{"formula": "interstitial B at the Σ9 (221)[1-10] symmetric tilt grain boundary in fluorite CoSi2", "case": "most stable interstitial site, one solute atom per 1.27 nm²", "xc": "r2SCAN", "remark": "not checked against measurements", "segregation energy from an interstitial site in bulk CoSi2 (negative if bound) [eV]": -1.44}